DFT results

We ran DFT (r2SCAN) on IrCa$_2$B$_{10}$ (Pbam, orthorhombic) and found that its absorption of a small sphere in water (400 to 700 nm) is 13 μm²/μm³ and its absorption of a small sphere in water (700 to 1350 nm) is 9.8 μm²/μm³. When Au$_5$Ag$_4$Cu (P4/mmm, tetragonal) is calculated with DFT (r2SCAN), the absorption of a small sphere in water (400 to 700 nm) is 34 μm²/μm³ and the absorption of a small sphere in water (700 to 1350 nm) is 0.90 μm²/μm³. When Ag$_2$Pd$_6$BP (R-3, rhombohedral) is calculated with DFT (r2SCAN), the absorption of a small sphere in water (400 to 700 nm) is 16 μm²/μm³ and the absorption of a small sphere in water (700 to 1350 nm) is 5.4 μm²/μm³. We ran r²SCAN+rVV10 on Ag$_5$TeSe$_2$ (I4/mmm, tetragonal) and found that its absorption of a small sphere in water (400 to 700 nm) is 13 μm²/μm³ and its absorption of a small sphere in water (700 to 1350 nm) is 7.0 μm²/μm³. We ran DFT (r2SCAN) on InSc$_3$O (Imma, orthorhombic) and found that its absorption of a small sphere in water (400 to 700 nm) is 19 μm²/μm³ and its absorption of a small sphere in water (700 to 1350 nm) is 6.0 μm²/μm³. When Ga$_5$AgMg$_6$ (Cmmm, orthorhombic) is calculated with DFT (r2SCAN), the absorption of a small sphere in water (400 to 700 nm) is 9.4 μm²/μm³ and the absorption of a small sphere in water (700 to 1350 nm) is 1.5 μm²/μm³. When BiZn$_2$Au$_{10}$ (Fmmm, orthorhombic) is calculated with DFT (r2SCAN), the absorption of a small sphere in water (400 to 700 nm) is 18 μm²/μm³ and the absorption of a small sphere in water (700 to 1350 nm) is 3.7 μm²/μm³. We ran DFT (r2SCAN) on CuPtMg$_2$ (Pmmm, orthorhombic) and found that its absorption of a small sphere in water (400 to 700 nm) is 20 μm²/μm³ and its absorption of a small sphere in water (700 to 1350 nm) is 2.8 μm²/μm³.